Computed values

## Sc₃Fe₂Co₇ in #166
DFT (r2SCAN) results
electric field gradient V_zz at Fe: -5.03 ×10²¹ V/m²
η of the EFG at Fe: 0.00

## Li3Mn2FeO6 in C2/m
r2SCAN+U results
calculated band-gap energy: 0.9 eV

## La₃Mg₇Rh₄ in #12
DFT (r2SCAN) results
plasma energy ħω_p: 3.05 eV
Fermi-surface rms average of v_F: 4.06 ×10⁵ m/s
ρλ: 23.0 ×10⁻¹⁶ Ω m²
smallest principal plasma frequency: 2.53 eV
plasma frequency along the direction where it is highest: 3.46 eV
product of bulk resistivity and mean free path (ρ_0λ) along the optimal axis: 17.9 ×10⁻¹⁶ Ω m²

## Cs₂K₃IrO₆ in #12
DFT (r2SCAN) results
density-of-states mass of conduction electrons: 13 mₑ
CB effective density of states at 300 K: 1.1e+21 cm⁻³
energy of the next same-spin conduction band above the lowest conduction band: 0.33 eV
effective mass of a hole (m*_h): 15 mₑ
density of states effective mass of holes: 11 mₑ
effective density of states at the valence band edge at 300 K: 8.8e+20 cm⁻³

## pyroxene CaCoGe₂O₆
r2SCAN+U results
electric field gradient V_zz at Ca: 2.98 ×10²¹ V/m²
η of the EFG at Ca: 0.63
magnitude of the Ca quadrupole coupling constant: 2.94 MHz
Ca NQR frequency ν_NQR (highest line): 0.604 MHz
electric field gradient V_zz at Co: 9.43 ×10²¹ V/m²
η of the EFG at Co: 0.69

## C₁₂H₁₄Cl₂N₂O₈ in #2
r2SCAN+rVV10 results
energy separation between the two highest valence bands: 0.00 eV

## ZnGa₄Al in #15
DFT (r2SCAN) results
ratio of absorption cross-section to particle volume for a small sphere suspended in water at wavelengths of 400 to 700 nm: 3.5 μm²/μm³
ratio of absorption cross-section to particle volume for a small sphere suspended in water at wavelengths of 700 to 1350 nm: 1.1 μm²/μm³

## Hf₃Co₂In₃ in #189
DFT (r2SCAN) results
plasma energy ħω_p: 3.23 eV
Fermi-surface rms average of v_F: 3.90 ×10⁵ m/s
ρλ: 20.1 ×10⁻¹⁶ Ω m²
smallest principal plasma frequency: 2.68 eV
plasma frequency along the direction where it is highest: 4.12 eV
product of bulk resistivity and mean free path (ρ_0λ) along the optimal axis: 13.6 ×10⁻¹⁶ Ω m²

## K₂VP₂S₇ in #12
r2SCAN+rVV10 results
density-of-states mass of conduction electrons: 8.3 mₑ
CB effective density of states at 300 K: 6e+20 cm⁻³
energy of the next same-spin conduction band above the lowest conduction band: 1.09 eV
effective mass of a hole (m*_h): 8.5 mₑ
density of states effective mass of holes: 6.5 mₑ
effective density of states at the valence band edge at 300 K: 4.1e+20 cm⁻³

## MgNi2Al3 in P4/mmm
DFT (r2SCAN) results
absorptive part of the interband relative permittivity at 0.5 eV: 58
absorptive part of the interband relative permittivity at 0.75 eV: 32
absorptive part of the interband relative permittivity at 1 eV: 30
absorptive part of the interband relative permittivity at 1.25 eV: 26
absorptive part of the interband relative permittivity at 1.5 eV: 27
absorptive part of the interband relative permittivity at 2 eV: 15

## Ba₃Pt₂As₄ in #12
r2SCAN+rVV10 results
bulk modulus B: 67 GPa

## CsAg₂PS₄ in #23
hybrid DFT (HSE06) results
calculated smallest direct band-gap energy E_g,dir: 2.56 eV
calculated E_g (with SOC): 2.45 eV

## KSiBO₄ in #159
r2SCAN + spin-orbit coupling results
spin splitting of the valence band: 0.00 meV
CB spin splitting: 0.00 meV

## HfFeGe in P-62m
DFT (r2SCAN) results
mean Bader effective charge Q_B of Hf: 1.53 e
mean Bader effective charge Q_B of Fe: -0.19 e
mean Bader effective charge Q_B of Ge: -1.33 e

## MnRu₅Al₆ in #65
DFT (r2SCAN) results
nearest-neighbour Ru–Al distance: 2.52 angstrom
nearest-neighbour Mn–Al distance: 2.64 angstrom

## ThFe2Ge2 in I4/mmm
DFT (r2SCAN) results
thorium 6d density of states at the Fermi energy per eV per thorium atom: 0.31
thorium 5f density of states at the Fermi energy per eV per thorium atom: 0.18
iron 3d density of states at the Fermi energy per eV per iron atom: 0.51
germanium 4s density of states at the Fermi energy per eV per germanium atom: 0.014
germanium 4p density of states at the Fermi energy per eV per germanium atom: 0.068